[r²SCAN ΔSCF on r²SCAN+rVV10 geometries] bare (-111) surface of monoclinic HfO2, surface Hf atom (bonded to 6 O, and to F of the adsorbate; 0.8 Å below the adsorbate-free surface's top heavy atom) beside intact adsorbed MoF6, coverage 0.76 per nm² (remark: its lab check passed, but had no case like this; at best metastable, as a reacted form is lower; less sure for a transition metal in a compound): core-level Hf 4f7/2 binding-energy shift (relative to the substrate's own line) = -0.05 eV, initial-state part of the Hf 4f7/2 shift (relative to the substrate's own line) = -0.24 eV, final-state (screening) part of the Hf 4f7/2 shift (relative to the substrate's own line) = 0.19 eV